interstitial oxygen impurity just beneath the (0001) face of ruthenium, 1.7 O atoms/nm², lowest-energy site within 2.15 Å below the surface by r²SCAN+rVV10 on rescaled rev-vdW-DF2 geometries (remark: the same calculation in rev-vdW-DF2 missed its lab check on pure metals) → O incorporation energy referenced to gaseous H₂O minus H₂ (negative means exothermic) 2.94 eV, ΔE relative to on-surface O 3.62 eV
interstitial oxygen impurity just beneath the (100) face of copper, 1.7 O atoms/nm², lowest-energy site within 2.15 Å below the surface by BEEF-vdW on rescaled rev-vdW-DF2 geometries (remark: the same calculation in rev-vdW-DF2 missed its lab check on pure metals) → O incorporation energy referenced to gaseous H₂O minus H₂ (negative means exothermic) 2.61 eV, ΔE relative to on-surface O 2.15 eV
Si-terminated NiSi₂(111) with subsurface interstitial Cl, 2.0 Cl atoms/nm², lowest-energy site within 2.58 Å below the surface by RPBE on rescaled rev-vdW-DF2 geometries (remark: the same calculation in rev-vdW-DF2 missed its lab check on pure metals; a host atom moved far off its site; metastable, as a structure with a displaced host atom lies over 1 eV lower) → Cl absorption energy relative to gas-phase HCl − ½ H₂ (negative = exothermic) 4.98 eV, ΔE relative to on-surface Cl 5.95 eV